DFT results

r²SCAN+rVV10 on rescaled rev-vdW-DF2 geometries predicts that subsurface interstitial F under the Ni/Si-terminated NiSi(111) surface (axes b < a < c, the most weakly bound atom of an adsorbed layer of 10.4 F atoms/nm² (8 per cell), with the others left on the surface, most stable site 2.15 to 4.3 Å deep) (remark: the same calculation in rev-vdW-DF2 missed its lab check on pure metals; a host atom moved far off its site; reference state: metastable, as a structure with a displaced host atom lies lower) has an energy relative to F on the surface of 2.62 eV.
BEEF-vdW on rescaled rev-vdW-DF2 geometries gives interstitial F in the subsurface of Si-terminated CoSi2(111) (the most weakly bound atom of an adsorbed layer of 10.1 F atoms/nm² (5 per cell), with the others left on the surface, most stable site 2.58 to 5.16 Å deep) (remark: the same calculation in rev-vdW-DF2 missed its lab check on pure metals; the thin clean slab is slightly more stable with its upper planes slid) an energy relative to F on the surface of 3.61 eV.
RPBE on rescaled rev-vdW-DF2 geometries gives interstitially dissolved fluorine just under the stepped (321) face of molybdenum (the most weakly bound atom of an adsorbed layer of 5.4 F atoms/nm² (3 per cell), with the others left on the surface, most stable site up to 2.15 Å deep) (remark: the same calculation in rev-vdW-DF2 missed its lab check on pure metals) an energy relative to F on the surface of 5.58 eV.